Calculated properties

| Crystal | Case | Method | Shortest Ti-Ru distance [Å] | Bader charge of the Ti solute [e] | Expansion normal to the boundary, relative to the clean one [Å] |
|---|---|---|---|---|---|
| Ti-decorated (11-24)[1-100] symmetric tilt grain boundary in hcp Ru | taking the place of ruthenium atoms, 1.55 solute atoms per square nanometre | r²SCAN | 2.73 | 1.45 | 0.03 |